DFT results

r2SCAN+rVV10 gives Ti2TeS3 in Pm a plasma energy of 1.43 eV, an rms band velocity at the Fermi level of 2.66 ×10⁵ m/s, a ρλ of 72.1 ×10⁻¹⁶ Ω m², an ωp,min of 0.52 eV, a maximum plasma frequency of 1.95 eV and a ρλ along the most favorable axis of 45.4 ×10⁻¹⁶ Ω m².